Simulation summary

r2SCAN on HSE06 geometries gives a Zn–vacancy defect pair (Zn_Ga–V_As) in GaAs (charge +1, spin 1/2, about Cs symmetry, nucleus: As with 4 Ga at 2.45 to 2.47 Å, 2.45 Å from the atom with the most spin) (remark: this charge is never the stable one; the isotropic part lacks core polarization; in a test radical the isotropic part was over 25% off the all-electron value) an isotropic part of the ⁷⁵As hyperfine interaction of 44.1 MHz and a ⁷⁵As anisotropic HFCC (A∥ − A_iso)/2 of 15.4 MHz.